Computed values

crystal; symmetry; system; theory; remark; result
La3Ni2IrZn3; P-6; -; r2SCAN meta-GGA; -; "density of states within about 0.4 eV of the Fermi level 0.626 states/eV per atom; energy of mixing from LaIrZn and LaNiZn in the P-62m structure -7.767 meV/atom"
TiPt5P; P4/mmm; -; DFT-LDA; -; density of states within about 0.4 eV of the Fermi level 0.643 states/eV per atom
Ca2RhPdSn4; Amm2; neutral tin on the palladium site (SnPd), calculated in a cell of 32 atoms; HSEsol; -; density of states within about 0.4 eV of the Fermi level 0.316 states/eV per atom
ZnAl3; C2/m; Ga substituting for Zn, 1 in 9; DFT (PBEsol); -; density of states within about 0.4 eV of the Fermi level 0.374 states/eV per atom
TaWN; P31m; -; DFT-LDA; -; density of states within about 0.4 eV of the Fermi level 0.481 states/eV per atom
ordered Hf0.125Ti0.875N; C2/m; substitutional vanadium on the titanium site (site 4 of 4), 1 in every 21 substituted; HSE06 hybrid DFT; doubtful: the cells may differ in a second way, such as a distortion that only some of them made, so their differences needn't come from the stated change; density of states within about 0.4 eV of the Fermi level 0.303 states/eV per atom
La2AlSi; Pmc2_1; substitutional germanium on the silicon site (GeSi), 1 in every 8 substituted; HSE06 hybrid DFT; -; density of states within about 0.4 eV of the Fermi level 0.711 states/eV per atom
Fe5Al2Si; Fmmm; substitutional indium on the silicon site (InSi), 1 in every 4 substituted; TM; -; "density of states within about 0.4 eV of the Fermi level 0.715 states/eV per atom; net spin moment of the cell 0.021 μB; largest spin moment on one atom 2.113 μB"